triclinic Cr2VO6 (P-1) / r2SCAN+U / density 4.03 g/cm³ / energy above competing phases 76 meV/atom
Cu2IO6 (C2/c) / r2SCAN+rVV10 / density 6.09 g/cm³ / cohesive energy 3.46 eV/atom
CsRbO (F-43m) / r2SCAN / density 4.60 g/cm³ / cohesive energy 2.47 eV/atom
orthorhombic V2CoH6 (Immm) / r2SCAN / density 4.90 g/cm³ / energy above competing phases 53 meV/atom / cohesive energy 3.26 eV/atom / states at Fermi level 0.24 per eV per atom
orthorhombic germanium telluride (GeTe) (Pnma) / optB88-vdW / density 5.92 g/cm³; vs expt.: GeTe (rhombohedral, low-temperature, R3m): density = 6.29 g/cm³ (x-ray density)
eta-Fe5Si3 / PBE / density 6.64 g/cm³ / energy above competing phases 37 meV/atom / cohesive energy 5.16 eV/atom / states at Fermi level 0.71 per eV per atom; vs expt.: density = 6.474 g/cm³ (X-ray)
monoclinic Ga2AlTe3 (Cm) / r2SCAN+rVV10 / density 4.92 g/cm³ / cohesive energy 3.31 eV/atom
hexagonal ScBeSi (P63/mmc) / r2SCAN / density 3.01 g/cm³ / cohesive energy 4.79 eV/atom / states at Fermi level 0.41 per eV per atom
cubic TiNi2Zn (Fm-3m) / r2SCAN / density 7.80 g/cm³ / energy above competing phases -16 meV/atom / cohesive energy 4.28 eV/atom / states at Fermi level 0.66 per eV per atom
monoclinic Ti7Ni2Sb8 (Cm) / r2SCAN / density 6.74 g/cm³ / cohesive energy 4.15 eV/atom / states at Fermi level 0.537 per eV per atom
orthorhombic Sr2Ni2GeN (Immm) / PBEsol / density 5.61 g/cm³ / states at Fermi level 0.88 per eV per atom
orthorhombic ZrV2C2 (P21212) / PBE / density 6.01 g/cm³ / energy above competing phases 141 meV/atom / cohesive energy 7.04 eV/atom / states at Fermi level 0.47 per eV per atom
orthorhombic TaFeGe (Ima2), non-spin-polarized / r2SCAN / density 12.35 g/cm³ / cohesive energy 5.62 eV/atom / states at Fermi level 0.63 per eV per atom
rosiaite-type strontium metaantimonate / r2SCAN / density 5.42 g/cm³ / cohesive energy 4.74 eV/atom
layered double perovskite Cs4MnSb2Cl12 / r2SCAN+U+rVV10 / density 3.58 g/cm³ / energy above competing phases -3 meV/atom
Li5Sn (Cmcm) / r2SCAN / density 2.37 g/cm³ / energy above competing phases 19 meV/atom / cohesive energy 2.18 eV/atom / states at Fermi level 0.33 per eV per atom
tetragonal Ir3Sn (I4/mmm) / r2SCAN / density 18.70 g/cm³ / energy above competing phases 135 meV/atom / cohesive energy 6.15 eV/atom / states at Fermi level 0.44 per eV per atom
hexagonal Li6CuAsS2 (P63/mmc) / r2SCAN / density 2.64 g/cm³ / energy above competing phases 8 meV/atom / cohesive energy 3.35 eV/atom
orthorhombic iron oxyfluoride (FeOF) (Pca21) / r2SCAN+U / density 4.61 g/cm³ / energy above competing phases 6 meV/atom; vs expt.: FeOF (rutile, P42/mnm): density = 4.53 g/cm³ (directly observed density)
hexagonal RbBaGdH6 (P-6) / r2SCAN / density 4.57 g/cm³ / energy above competing phases 17 meV/atom / cohesive energy 2.86 eV/atom
trigonal NbIn4S2 (P3m1) / r2SCAN / density 6.25 g/cm³ / cohesive energy 3.72 eV/atom / states at Fermi level 0.445 per eV per atom
orthorhombic Tl4Mg2FeCl11 (Amm2) / r2SCAN+U+rVV10 / density 4.54 g/cm³
monoclinic ThV2O6 (C2/m) / r2SCAN / density 6.49 g/cm³ / cohesive energy 6.71 eV/atom
cubic Ba2CrNpO6 (Fm-3m) / PBEsol / density 7.93 g/cm³ / states at Fermi level 0.78 per eV per atom
orthorhombic HgIn2SeS3 (Imm2) / r2SCAN+rVV10 / density 6.01 g/cm³ / cohesive energy 3.19 eV/atom
Na4FeO4 (P-1) / PBE / density 2.85 g/cm³ / energy above competing phases -56 meV/atom / cohesive energy 3.87 eV/atom
tetragonal CaOs2Ge2 (I4/mmm) / r2SCAN / density 10.41 g/cm³ / energy above competing phases 55 meV/atom / cohesive energy 5.50 eV/atom / states at Fermi level 0.51 per eV per atom
triclinic K2B2S3O13 (P1) / r2SCAN / density 2.30 g/cm³ / energy above competing phases 28 meV/atom / cohesive energy 4.87 eV/atom
orthorhombic Ra2PtI2 (Pnma) / r2SCAN+rVV10 / density 7.36 g/cm³ / energy above competing phases 85 meV/atom / cohesive energy 3.92 eV/atom
cubic Ba2TiReO6 (Fm-3m) / r2SCAN+U / density 7.73 g/cm³
orthorhombic CsAuThTe3 (Cmcm) / r2SCAN+rVV10 / density 7.22 g/cm³ / energy above competing phases -42 meV/atom / cohesive energy 4.26 eV/atom
MnNi2CuH (P4/mmm) / r2SCAN / density 8.10 g/cm³ / cohesive energy 3.84 eV/atom / states at Fermi level 0.193 per eV per atom